Calculated properties

1. W4Ta3 [No. 146], +3% shear, axes [1-100] and [11-20]: DFT (r2SCAN) DOS near E_F (about ±0.2 eV) 0.642 states/eV per atom